{"compound": "yttrium copper selenide (YCuSe2)", "space_group": "R-3m", "method": "r²SCAN", "electron effective mass m* [mₑ]": 0.66}
{"compound": "cadmium mercury zinc sulfide (CdHgZn2S4)", "space_group": "P-42m", "method": "r²SCAN", "electron effective mass m* [mₑ]": 0.14}
{"compound": "indium tin selenide (In2SnSe5)", "space_group": "P1", "method": "mBJ", "electron effective mass m* [mₑ]": 0.33}
{"compound": "ordered ZnS0.2Te0.8", "space_group": "Imm2", "method": "r²SCAN", "electron effective mass m* [mₑ]": 0.14}
{"compound": "CaBeSi2N4", "space_group": "I-4", "method": "GGA-PBEsol", "electron effective mass m* [mₑ]": 0.85}
{"compound": "platinum tin selenide (PtSn2Se6)", "space_group": "R-3", "method": "HSE06+D3(BJ)", "electron effective mass m* [mₑ]": 0.49}
{"compound": "magnesium cadmium zinc selenide (MgCdZn2Se4)", "space_group": "R3m", "method": "GGA-PBEsol", "electron effective mass m* [mₑ]": 0.10}
{"compound": "Ca6Se3TeS2", "space_group": "C2/m", "method": "HLE16", "remark": "doubtful", "electron effective mass m* [mₑ]": 0.59}
{"compound": "ordered PtS1.75Te0.25", "space_group": "R3m", "method": "r²SCAN", "electron effective mass m* [mₑ]": 0.37}
{"compound": "Ba4Sr2Te3S3", "space_group": "Cm", "method": "r²SCAN", "remark": "doubtful", "electron effective mass m* [mₑ]": 0.41}
{"compound": "CsNbBr6", "space_group": "R-3m", "method": "r²SCAN", "electron effective mass m* [mₑ]": 0.92}
{"compound": "cesium platinum sulfide (Cs2PtS2)", "space_group": "Immm", "method": "mBJ", "remark": "doubtful", "electron effective mass m* [mₑ]": 0.81}
{"compound": "Ag2CdGeTe4", "space_group": "I-42m", "method": "HSE", "electron effective mass m* [mₑ]": 0.07}
{"compound": "TiHf2O6", "space_group": "P-31m", "method": "r²SCAN+rVV10", "electron effective mass m* [mₑ]": 1.50}
{"compound": "LaGeTaO6", "space_group": "P-31c", "method": "GGA-PBEsol", "electron effective mass m* [mₑ]": 1.08}
{"compound": "Fr4Na4TeSe3", "space_group": "I4mm", "method": "r²SCAN", "electron effective mass m* [mₑ]": 0.22}
{"compound": "Sr6SeTe5", "space_group": "C2/m", "method": "TASK", "remark": "doubtful", "electron effective mass m* [mₑ]": 0.36}
{"compound": "magnesium metasilicate", "space_group": "P21/m", "method": "rVV10", "electron effective mass m* [mₑ]": 0.43}
{"compound": "Cs2Rb2K3NaS4", "space_group": "Fmm2", "method": "LDA", "electron effective mass m* [mₑ]": 0.29}
{"compound": "Hf2TiSiC4", "space_group": "P3m1", "method": "r²SCAN", "electron effective mass m* [mₑ]": 0.53}
{"compound": "Sn2OBr2", "space_group": "C2/m", "method": "optB86b-vdW", "electron effective mass m* [mₑ]": 0.50}
{"compound": "magnesium aluminum telluride (MgAl2Te4)", "space_group": "P-42m", "method": "GGA-PBEsol", "electron effective mass m* [mₑ]": 0.23}
{"compound": "LuTiNO2", "space_group": "I212121", "method": "HLE17", "electron effective mass m* [mₑ]": 0.99}
{"compound": "Mg4HfGeO8", "space_group": "F-43m", "method": "r²SCAN", "electron effective mass m* [mₑ]": 0.37}